Within HSE06, LaYO2(O2) [No. 11] is found to have a calculated smallest direct gap of 5.48 eV.